{"formula": "tantalum", "sg": "Im-3m", "case": "S(i), energetically favored site, sulfur surrounded by 6 Ta, supplied by H2S decomposition giving off H2", "xc": "r²SCAN", "remark": "not checked against measurements", "E_sol (no ZPE) [eV]": -0.22, "heat of solution with zero-point correction [eV]": -0.28}
{"formula": "trinickel silicide", "sg": "Pm-3m", "case": "Cu(Si)", "xc": "r²SCAN", "remark": "not checked against measurements", "solution energy of Cu relative to bulk Cu and bulk Si [eV]": 2.22}
{"formula": "interstitial Ti atom in Si-rich hydrogenated amorphous silicon nitride (a-SiN:H) containing 13 at.% H", "case": "charge state +3, E_F at midgap, averaged over the lowest-energy site of each cell", "xc": "r²SCAN", "remark": "not checked against measurements; the glass is a bond-switching model; the guest binds to a flaw of the glass in some cells", "solution energy with bulk titanium as the reference state [eV]": 3.61, "solution energy relative to a free titanium atom [eV]": -1.03}
{"formula": "titanium aluminum carbide Ti2AlC", "sg": "P6_3/mmc", "case": "Re(i)", "xc": "optB86b-vdW on r2SCAN geometries", "remark": "not checked against measurements", "E_sol(Re) vs. bulk Re [eV]": 1.68}
{"formula": "titanium disilicide", "sg": "Cmcm", "case": "Zn(Si), energetically preferred site among the inequivalent ones", "xc": "RPBE on r2SCAN geometries", "remark": "not checked against measurements", "solution energy of Zn relative to bulk Zn and bulk Si [eV]": 0.12}
{"formula": "iridium oxide", "sg": "P4_2/mnm", "case": "Cl(i), minimum-energy position, for HCl decomposing to dissolved Cl and free H2", "xc": "r2SCAN+rVV10 on rescaled r2SCAN geometries", "remark": "not checked against measurements", "E_sol (no ZPE) [eV]": 6.96, "solution energy including r2SCAN zero-point energy [eV]": 6.97}
{"formula": "molybdenum disilicide", "sg": "I4/mmm", "case": "Fe(Mo), chemical-potential range limited by precipitation of the pure elements or by vacancies forming spontaneously, without other compounds as competing phases", "xc": "r²SCAN", "remark": "not checked against measurements; may not be converged with the cell's size", "Fe impurity formation energy in the Mo-rich limit, referenced to bulk Fe [eV]": 1.74, "Fe impurity formation energy in the Si-rich limit, referenced to bulk Fe [eV]": 0.33}
{"formula": "Al", "sg": "Fm-3m", "case": "interstitial He, most stable site, He taken from He gas", "xc": "RPBE on rescaled r2SCAN geometries", "remark": "not checked against measurements", "E_sol (no ZPE) [eV]": 3.62, "solution energy including r2SCAN zero-point energy [eV]": 3.71}
{"formula": "niobium nitride", "sg": "P-6m2", "case": "Sb(Nb), chemical-potential range limited by precipitation of the pure elements or by vacancies forming spontaneously, without other compounds as competing phases", "xc": "PBEsol on r2SCAN geometries", "remark": "not checked against measurements", "Sb impurity formation energy in the Nb-rich limit, referenced to bulk Sb [eV]": 5.35, "Sb impurity formation energy in the N-rich limit, referenced to bulk Sb [eV]": 2.69}
{"formula": "HfB2", "sg": "P6/mmm", "case": "Mn on Hf's site, rich limits set by the pure elements or spontaneous vacancies, ignoring other compounds", "xc": "r²SCAN", "remark": "not checked against measurements; may not be converged with the cell's size", "Mn impurity formation energy in the Hf-rich limit, referenced to bulk Mn [eV]": 2.91, "Mn impurity formation energy in the B-rich limit, referenced to bulk Mn [eV]": -0.30}
{"formula": "gold", "sg": "Fm-3m", "case": "N(i), ground-state configuration, N adjacent to 4 Au, N2 gas as the N reservoir", "xc": "r2SCAN+rVV10 on rescaled r2SCAN geometries", "remark": "the same calculation in r2SCAN missed its lab check on heats of solution", "E_sol (no ZPE) [eV]": 3.78, "solution energy including r2SCAN zero-point energy [eV]": 3.79}
{"formula": "interstitial Ga in amorphous Ta3N5", "case": "charge state +3, E_F at midgap, averaged over the lowest-energy site of each cell", "xc": "PBEsol on r2SCAN geometries", "remark": "not checked against measurements; a learned potential made the glass", "solution energy with bulk gallium as the reference state [eV]": -1.84, "solution energy relative to a free gallium atom [eV]": -4.91}
{"formula": "tantalum carbide", "sg": "Fm-3m", "case": "Fe(i)", "xc": "r²SCAN", "remark": "not checked against measurements", "E_sol(Fe) vs. bulk Fe [eV]": 5.69}
{"formula": "tantalum nitride", "sg": "P-62m", "case": "Zn(i)", "xc": "PBEsol on r2SCAN geometries", "remark": "not checked against measurements; may not be converged with the cell's size; it pushes an atom of N off its site", "E_sol(Zn) vs. bulk Zn [eV]": 7.68}
{"formula": "interstitial Ru in amorphous GeSe", "case": "charge state +4, E_F at midgap, averaged over the lowest-energy site of each cell", "xc": "PBEsol on r2SCAN geometries", "remark": "not checked against measurements; a learned potential made the glass; charge or spin leaves the guest in some cells", "solution energy with bulk ruthenium as the reference state [eV]": 1.08, "solution energy relative to a free ruthenium atom [eV]": -6.69}
{"formula": "interstitial Pd in amorphous Ru46W28N26", "case": "geometry-optimized from the largest cavities, site average", "xc": "RPBE on r2SCAN geometries", "remark": "not checked against measurements; a learned potential made the glass; the glass settled further at some sites", "solution energy with bulk palladium as the reference state [eV]": 0.56}
{"formula": "dimolybdenum carbide", "sg": "Pbcn", "case": "Si(Mo)", "xc": "RPBE on r2SCAN geometries", "remark": "not checked against measurements", "solution energy of Si relative to bulk Si and bulk Mo [eV]": 1.93}
{"formula": "Ta2O5 in non-crystalline form", "case": "one Ne atom, lowest-energy site in one cell, centered 2.38 Å from the nearest atom of the pristine glass, shortest contact Ne–O 2.49 Å", "xc": "r2SCAN+rVV10", "remark": "not checked against measurements; a learned potential made the glass", "insertion energy (from the gas phase, negative when bound) [eV]": 0.00, "zero-point energy (ZPE) contribution to the energy of solution [eV]": 0.03}
{"formula": "tungsten carbide", "sg": "P-6m2", "case": "Au(C)", "xc": "r²SCAN", "remark": "not checked against measurements", "Au impurity formation energy, referenced to bulk Au and diamond [eV]": 9.97}
{"formula": "extra Mg atom in borophosphosilicate glass with 3 B and 2 P per 14 Si", "case": "charge state +1, E_F at midgap, averaged over the lowest-energy site of each cell", "xc": "HSE06 on r2SCAN geometries", "remark": "not checked against measurements; the glass is a bond-switching model; charge or spin leaves the guest in some cells", "solution energy relative to a free magnesium atom [eV]": -1.94}
{"formula": "interstitial W in amorphous SiO2", "case": "charge state +1, E_F at midgap, averaged over the lowest-energy site of each cell", "xc": "DD-PBE0 on r2SCAN geometries", "remark": "not checked against measurements; a learned potential made the glass; this method may prefer other sites", "solution energy relative to a free tungsten atom [eV]": -2.04}
{"formula": "rhodium silicide", "sg": "Pnma", "case": "S(i), ground-state site, S next to 1 Si and 3 Rh, Si displaced from lattice positions, reference S2(g)", "xc": "PBEsol on rescaled r2SCAN geometries", "remark": "not checked against measurements", "E_sol (no ZPE) [eV]": 2.91, "solution energy including r2SCAN zero-point energy [eV]": 2.97}
{"formula": "nickel monosilicide", "sg": "Pnma", "case": "Sb(Ni), chemical-potential range limited by precipitation of the pure elements or by vacancies forming spontaneously, without other compounds as competing phases", "xc": "PBEsol on r2SCAN geometries", "remark": "not checked against measurements", "Sb impurity formation energy in the Ni-rich limit, referenced to bulk Sb [eV]": 4.95, "Sb impurity formation energy in the Si-rich limit, referenced to bulk Sb [eV]": 3.77}
{"formula": "scandium trialuminide", "sg": "Pm-3m", "case": "Os(Sc), chemical-potential range limited by precipitation of the pure elements or by vacancies forming spontaneously, without other compounds as competing phases", "xc": "r²SCAN", "remark": "not checked against measurements", "Os impurity formation energy in the Al-rich limit, referenced to bulk Os [eV]": 0.40, "Os impurity formation energy in the Sc-rich limit, referenced to bulk Os [eV]": 2.36}